Calculated properties

Compound; Symmetry; System; Method; Mean atomic volume [Å^3/atom]
In3WO6; P-1, triclinic; -; r²SCAN+rVV10; 14.1
FeCoRhSbAs4; P1, triclinic; -; r²SCAN+rVV10; 16.6
CrRhSn2; P-3m1; -; r²SCAN; 19.3
BaMo2O6; Pnma, orthorhombic; -; r²SCAN; 13.1
YBiCoO6; P-1, triclinic; -; r²SCAN+U+rVV10; 13.3
Mg2Cd5FeSn4O16; P2, monoclinic; -; r²SCAN+U; 13.1
Sc4Se5; P-1, triclinic; -; r²SCAN+rVV10; 21.9
Zn2InO4; P-1, triclinic; -; r²SCAN; 13.1
Ti2CuSn; Fm-3m, cubic; spin-restricted; r²SCAN; 16.7
Co6Ir; I4/mmm, tetragonal; -; r²SCAN; 11.9
V2Se9; C2/c, monoclinic; -; r²SCAN+rVV10; 24.6
ZrO(SeO3); P21/c, monoclinic; spin-restricted; r²SCAN+rVV10; 15.2